Calculated properties

CoNiCu in I4mm, neutral Ni vacancy, 27-atom cell; DFT-PBEsol; density of states within about 0.4 eV of the Fermi energy: 1.026 states/eV per atom; spin polarisation of the electronic states near the Fermi level: -62.79 %; total spin magnetic moment of the cell: 19.19 μ_B; largest atomic spin magnetic moment: 1.768 μ_B
ScNbSi in No. 69, Al substituting for Si (Al_Si), doped with 12.5% aluminum; DFT-r2SCAN; density of states within about 0.4 eV of the Fermi energy: 0.613 states/eV per atom
SbAs4 in No. 12; DFT-PBE; density of states within about 0.4 eV of the Fermi energy: 0.155 states/eV per atom
BaFe2Al9 in No. 191, neutral Al vacancy (V_Al) (10-fold site), 24 atoms per supercell; MS2; density of states within about 0.4 eV of the Fermi energy: 0.488 states/eV per atom
ZrTi2N3 in No. 164; DFT-PBEsol; density of states within about 0.4 eV of the Fermi energy: 0.386 states/eV per atom
Pt3Ni5Si4 in P3m1, Bi substituting for Si (next to 8 Ni and 3 Pt), 8.33% Bi; DFT-PBEsol; density of states within about 0.4 eV of the Fermi energy: 0.407 states/eV per atom
Pt4S2Se5Te in No. 8; DFT-PBE; density of states within about 0.4 eV of the Fermi energy: 0.238 states/eV per atom
Ti2CO in No. 166; DFT-PBEsol; density of states within about 0.4 eV of the Fermi energy: 0.399 states/eV per atom
TaTi3Si2Ge2 in No. 47; DFT-r2SCAN; density of states within about 0.4 eV of the Fermi energy: 0.528 states/eV per atom
Ga2NAs in No. 160, S substituting for N (S_N), doped with 25% sulfur; AM05; density of states within about 0.4 eV of the Fermi energy: 0.160 states/eV per atom
FeCoSi4 in No. 12; DFT-r2SCAN; density of states within about 0.4 eV of the Fermi energy: 0.551 states/eV per atom
HfTa2NbC4 in No. 12; vdW-DF; density of states within about 0.4 eV of the Fermi energy: 0.310 states/eV per atom
Fe3Pt3Sb2As in No. 174; DFT-PBEsol; density of states within about 0.4 eV of the Fermi energy: 1.087 states/eV per atom; spin polarisation of the electronic states near the Fermi level: -59.29 %; largest atomic spin magnetic moment: 2.603 μ_B
lautite (CuAsS) in Pnma, Co substituting for Cu, 1 in 8; DFT-PBE; density of states within about 0.4 eV of the Fermi energy: 0.187 states/eV per atom; spin polarisation of the electronic states near the Fermi level: -33.38 %; total spin magnetic moment of the cell: 1.864 μ_B; largest atomic spin magnetic moment: 1.428 μ_B
Hf2TiNbN4 in No. 10; DFT-PBE; density of states within about 0.4 eV of the Fermi energy: 0.388 states/eV per atom
Ti4InAlC2 in P-6m2, under -1.5% of biaxial strain in the (0001) plane; DFT (LDA); density of states within about 0.4 eV of the Fermi energy: 0.404 states/eV per atom
Pd6Ge2Si in No. 143, Al substituting for Ge (Al_Ge) (9-fold site), 1 of 6 replaced; DFT-PBE; density of states within about 0.4 eV of the Fermi energy: 0.264 states/eV per atom
C15b Laves phase MgCu4Sn, neutral H interstitial (H_i), 24 atoms per supercell; DFT-PBEsol; density of states within about 0.4 eV of the Fermi energy: 0.159 states/eV per atom
Ti2CdPb in No. 47; WC; density of states within about 0.4 eV of the Fermi energy: 0.929 states/eV per atom
MoAs2 in C2/m, Ta substituting for Mo, 25% Ta; DFT-PBEsol; density of states within about 0.4 eV of the Fermi energy: 0.421 states/eV per atom
Ga2AsSb in No. 160, Si substituting for Sb (Si_Sb) (site 2 of 2), 1 of 8 replaced; DFT-r2SCAN; density of states within about 0.4 eV of the Fermi energy: 0.109 states/eV per atom
Heusler LuCu2In in Fm-3m, Ag substituting for In, 1 in 8; DFT-PBE; density of states within about 0.4 eV of the Fermi energy: 0.394 states/eV per atom
NiPtSi in P31m; DFT-PBEsol; density of states within about 0.4 eV of the Fermi energy: 0.288 states/eV per atom
CoCdSb2S2 in No. 6, Se substituting for S (Se_S) (next to 2 Cd, 1 Co and 1 Sb), 1 of 8 replaced; DFT (LDA); density of states within about 0.4 eV of the Fermi energy: 0.364 states/eV per atom